Formula, Symmetry, Case, Method, Remark, Result
gaseous TaCl4(NSi2H6), -, name: tetrachloro(disilylamido)tantalum, PBE0-D3(BJ)//ωB97X-D3(BJ), not checked against measurements, vertical ionization potential 10.15 eV; adiabatic ionization energy 9.15 eV; vertical EA 1.95 eV; adiabatic electron affinity (AEA) 2.24 eV; negative-ion vertical detachment energy 2.59 eV
Si, Fd-3m, "recoiling Si atom, bonded to 4 Si, 144-atom cell at 0 K, kicked about 3° off [-1-1-1], 69° from pointing at a bonded neighbour, on a line that passes 2.0 Å from the Si atom 4.0 Å ahead, one trajectory after a recoil of 10.9 eV", r2SCAN molecular dynamics, -, kinetic energy of the primary knock-on atom at 37.09 fs 3.26 eV; kinetic energy of the primary knock-on atom at 57.81 fs 1.20 eV; kinetic energy of the primary knock-on atom at 85.08 fs 0.70 eV
amorphous In2O3, -, "In atom (neighbours O at 2.11, 2.15, 2.21, 2.25 and 2.31 Å; H at 1.90 Å; nearest metal In at 3.18 Å; 1.9 Å from the defect) at interstitial H (charge -1; as H on metal; nearest metals In at 1.9 Å, In at 2.0 Å, In at 2.8 Å, In at 2.8 Å and In at 3.1 Å)", r2SCAN ΔSCF, "not checked against measurements; a learned potential made the glass; usually not the lowest form at this charge; includes a lasting rearrangement of the glass; without the cell's charged background, about 0.2 eV higher per unit of positive charge", In 3d core-level binding energy shift relative to the In average in the defect-free film -0.15 eV
C7H5N2⁻ anion in water, -, "singlet; ligand, in any protonation state: benzimidazole", B3LYP-D4/C-PCM with 12 explicit outer waters, -, mean number of solute–H···OH₂ hydrogen bonds to the outer waters 0.0; ⟨nHB⟩ accepted from outer-shell waters 4